WMoFeB2 (Imm2) by r2SCAN -> mean atoms-in-molecules (AIM) charge on W 0.82 e, mean atoms-in-molecules (AIM) charge on Mo 0.79 e, mean atoms-in-molecules (AIM) charge on Fe 0.06 e, mean atoms-in-molecules (AIM) charge on B -0.83 e
Rh6PtCu (C2/m) by r2SCAN -> DOS at EF 1.17 per eV per atom